Computed values

| Compound | System | Theory | Remark | Width of a shear domain wall (Frenkel-Kontorova model) [nm] |
|---|---|---|---|---|
| bilayer of MoSSe (Se-Mo-S from the bottom) on MoSSe (S-Mo-Se from the bottom) sliding from AbA BcB to AbA CaC stacking | stacking listed bottom to top, anions in uppercase | DFT-LDA | the same calculation in r2SCAN+rVV10 missed its lab check | 3.74 |
| a parallel bilayer of MoSe2 sliding from AbA BcB to AbA CaC stacking | under a vertical pressure of 0.5 GPa, sites lettered from the bottom, anions in capitals | rev-vdW-DF2 | the same calculation in r2SCAN+rVV10 missed its lab check; sensitive to the choice of valence shells | 3.39 |
| parallel bilayer GaS sliding from the AbbA BccB to the AbbA CaaC configuration | stacking listed bottom to top, anions in uppercase | rev-vdW-DF2 | the same calculation in r2SCAN+rVV10 missed its lab check; sensitive to the choice of valence shells | 4.32 |
| an antiparallel bilayer of PtS2 sliding from AbC AcB to AbC BaC stacking | sites lettered from the bottom, anions in capitals | r2SCAN+rVV10 | this method missed its lab check | 3.29 |
| 0°-aligned MoS$_{2}$ bilayer undergoing interlayer slip from AbA-BcB to AbA-CaC stacking | biaxial strain ε = -4%, site order: bottom to top, uppercase = anion | rev-vdW-DF2 | the same calculation in r2SCAN+rVV10 missed its lab check; sensitive to the choice of valence shells | 4.53 |
| a parallel bilayer of H-MoTe2 sliding from AbA BcB to AbA CaC stacking | under a vertical pressure of 2 GPa, sites lettered from the bottom, anions in capitals | rev-vdW-DF2 | the same calculation in r2SCAN+rVV10 missed its lab check; sensitive to the choice of valence shells | 2.39 |
| sliding α-In$_{2}$Se$_{3}$ vdW bilayer (outer cation planes fourfold coordinated, initial stacking AbBcA BaCcB, final stacking AbBcA CbAaC) | biaxial strain ε = +1%, site order: bottom to top, uppercase = anion | rev-vdW-DF2 | the same calculation in r2SCAN+rVV10 missed its lab check; sensitive to the choice of valence shells | 3.10 |
| 0°-aligned WS$_{2}$ bilayer undergoing interlayer slip from AbA-BcB to AbA-CaC stacking | biaxial strain ε = +4%, site order: bottom to top, uppercase = anion | r2SCAN+rVV10 | this method missed its lab check | 3.91 |